With DFT (r2SCAN), we obtain for hexagonal Sn3Y5 in P6_3/mcm, #193 an ε1 at 633 nm of 4.4 and an imaginary relative permittivity (2nk) at 633 nm of 19.
Calculations on tetragonal Zn9Pd2Y in I4_1/amd, #141 with DFT (r2SCAN) yield an ε1 at 633 nm of -9.5 and an imaginary relative permittivity (2nk) at 633 nm of 20.
With DFT (r2SCAN), we obtain for tetragonal SnLaCa2O in P4/mmm, #123 an ε1 at 633 nm of 10 and an imaginary relative permittivity (2nk) at 633 nm of 7.5.
Calculations on tetragonal RuMnTiGe in I-4m2, #119 with DFT (r2SCAN) yield an ε1 at 633 nm of 12 and an imaginary relative permittivity (2nk) at 633 nm of 23.
Calculations on orthorhombic MoMgSc2 in Pmmm, #47 with DFT (r2SCAN) yield an ε1 at 633 nm of 1.7 and an imaginary relative permittivity (2nk) at 633 nm of 16.
With DFT (r2SCAN), we obtain for orthorhombic CuNiCoHf in Pmmm, #47 an ε1 at 633 nm of 7.9 and an imaginary relative permittivity (2nk) at 633 nm of 43.
Calculations on orthorhombic Ni2ZrSc in Amm2, #38 with DFT (r2SCAN) yield an ε1 at 633 nm of -1.3 and an imaginary relative permittivity (2nk) at 633 nm of 23.
With DFT (r2SCAN), we obtain for Sc3Al4 in Immm an ε1 at 633 nm of 0.88 and an imaginary relative permittivity (2nk) at 633 nm of 19.
With r²SCAN+rVV10, we obtain for tetragonal CuLaCa in I4mm, #107 an ε1 at 633 nm of -7.5 and an imaginary relative permittivity (2nk) at 633 nm of 14.
Calculations on orthorhombic Ag4LaCa2 in Immm, #71 with DFT (r2SCAN) yield an ε1 at 633 nm of -8.3 and an imaginary relative permittivity (2nk) at 633 nm of 8.4.
Calculations on monoclinic PtPd3Sc in C2/m, #12 with DFT (r2SCAN) yield an ε1 at 633 nm of -0.15 and an imaginary relative permittivity (2nk) at 633 nm of 22.
With r²SCAN+rVV10, we obtain for tetragonal PaOTe in P4/nmm, #129 an ε1 at 633 nm of 11 and an imaginary relative permittivity (2nk) at 633 nm of 6.0.
Calculations on monoclinic Au4MgSc in C2/m, #12 with DFT (r2SCAN) yield an ε1 at 633 nm of -4.2 and an imaginary relative permittivity (2nk) at 633 nm of 16.
Calculations on tetragonal Al3Ir4Sc in P4/mmm, #123 with DFT (r2SCAN) yield an ε1 at 633 nm of 8.0 and an imaginary relative permittivity (2nk) at 633 nm of 14.
With DFT (r2SCAN), we obtain for Pd3AgAu3 in P63/m an ε1 at 633 nm of -6.5 and an imaginary relative permittivity (2nk) at 633 nm of 19.
Calculations on tetragonal MgScLa2 in P4/mmm, #123 with DFT (r2SCAN) yield an ε1 at 633 nm of -10 and an imaginary relative permittivity (2nk) at 633 nm of 20.